A Ga atom (bonded to 4 O; 3.80 Å from the defect) at an O vacancy holding two H (charge +2; as one H on metal and a hydroxyl; the missing O was bonded to 2 Ga and 2 Zn; nearest metals Zn at 1.5 Å, Ga at 1.9 Å, Zn at 2.2 Å, Ga at 2.3 Å and Ga at 3.3 Å) in amorphous multicomponent oxide with In, Ga and Zn cations in a mole ratio of 1:3:2 was studied in LAK on r2SCAN geometries (remark: such values missed their lab check; a learned potential made the glass), where its ⁷¹Ga C_Q equals -18.6 MHz. A Ga atom (bonded to 5 O at 1.88 to 2.02 Å) in amorphous In-Ga mixed oxide with a molar In-to-Ga ratio of 1:5 (defect-free, melt-quenched sample 4) was studied in LAK on r2SCAN geometries (remark: such values missed their lab check; a learned potential made the glass), where its ⁷¹Ga C_Q equals -7.6 MHz.